crystal	symmetry	theory	mixing energy relative to HfRuB and HfCoB in the P-62m structure [meV/atom]
Hf$_{3}$CoRu$_{2}$B$_{3}$	Amm2, no. 38	GGA-PBEsol	6.190